DFT results

Q: What does PBEsol+DMFT give for monoclinic Ni2Sr2As2N [C2/m, #12] (+2% uniaxial strain along [001])?
A: The largest long-lived d-shell local moment in the paramagnetic state is 0.113 μ_B, the largest instantaneous d-shell magnetic moment is 1.083 μ_B and the quasiparticle mass renormalization is 1.247.

Task: estimate the PBEsol+DMFT result for tetragonal AuRhNb [I4mm, #107].
Answer: largest long-lived d-shell local moment in the paramagnetic state 0.095 μ_B, largest instantaneous d-shell magnetic moment 1.720 μ_B and quasiparticle mass renormalization 1.125